First-principles data

## Cu substituting for Al at the Σ5 (210)[001] symmetric tilt grain boundary in L12 Al3Sc, 0.89 solute atoms per nm²
DFT-PBEsol results
remark: not checked against measurements
segregation energy relative to the equivalent site in bulk Al3Sc (negative if bound), most stable site: -0.60 eV